Simulation summary

monoclinic Ag₃TlNa₂Br₆ (C2/m) by r²SCAN+rVV10 -> V_zz(Na) -0.122 ×10²¹ V/m², asymmetry parameter η of the Na EFG tensor 0.94, magnitude of the Na quadrupole coupling constant 0.306 MHz, max. NQR freq. (Na) 0.174 MHz, V_zz(Tl) 2.98 ×10²¹ V/m², asymmetry parameter η of the Tl EFG tensor 0.29
triclinic C₈H₁₀CuN₄O₆ (P1̄) by r²SCAN+rVV10 -> V_zz(Cu) -13.9 ×10²¹ V/m², asymmetry parameter η of the Cu EFG tensor 0.37, magnitude of the Cu quadrupole coupling constant 74.1 MHz, max. NQR freq. (Cu) 37.9 MHz
monoclinic C₁₀H₂₀F₂N₂O₂Si₂ (P2₁/c) by r²SCAN+rVV10 -> V_zz(O) 10.2 ×10²¹ V/m², asymmetry parameter η of the O EFG tensor 0.97, magnitude of the O quadrupole coupling constant 6.30 MHz, max. NQR freq. (O) 1.67 MHz, V_zz(F) 9.85 ×10²¹ V/m², asymmetry parameter η of the F EFG tensor 0.07
Mg6MnS8 (Fm-3m) by DFT-r2SCAN -> V_zz(Mg) 0.24 ×10²¹ V/m², asymmetry parameter η of the Mg EFG tensor 0.42, magnitude of the Mg quadrupole coupling constant 1.18 MHz, max. NQR freq. (Mg) 0.342 MHz, V_zz(Mn) 0.00 ×10²¹ V/m²
Sr2BiBr (R-3m) by r²SCAN+rVV10 -> V_zz(Sr) 3.82 ×10²¹ V/m², asymmetry parameter η of the Sr EFG tensor 0.00, magnitude of the Sr quadrupole coupling constant 28.2 MHz, max. NQR freq. (Sr) 4.70 MHz, V_zz(Bi) 17.9 ×10²¹ V/m², asymmetry parameter η of the Bi EFG tensor 0.00
orthorhombic AlGa₂Rh (Cmcm) by DFT-r2SCAN -> V_zz(Rh) 4.87 ×10²¹ V/m², asymmetry parameter η of the Rh EFG tensor 0.03, V_zz(Ga) -5.30 ×10²¹ V/m², asymmetry parameter η of the Ga EFG tensor 0.81, magnitude of the Ga quadrupole coupling constant 21.9 MHz, max. NQR freq. (Ga) 12.1 MHz
tetragonal Al₂ZnCu₉ (P4/mmm) by DFT-r2SCAN -> V_zz(Al) -0.09 ×10²¹ V/m², asymmetry parameter η of the Al EFG tensor 0.00, magnitude of the Al quadrupole coupling constant 0.311 MHz, max. NQR freq. (Al) 0.093 MHz
monoclinic C₁₈H₁₇NO₂S (P2₁) by r²SCAN+rVV10 -> V_zz(N) -7.75 ×10²¹ V/m², asymmetry parameter η of the N EFG tensor 0.31, magnitude of the N quadrupole coupling constant 3.83 MHz, max. NQR freq. (N) 3.17 MHz, V_zz(S) -27.1 ×10²¹ V/m², asymmetry parameter η of the S EFG tensor 0.60